Q: What does DFT (r2SCAN) give for MgZn3S3Se (R3m)?
A: The softest optical mode frequency at q = 0 (negative if unstable) is 46.81 cm^-1, the ε∞ (isotropic average) is 5.181, the long-wavelength index of refraction (isotropic average) is 2.276 and the double refraction (ne − no) is -0.030.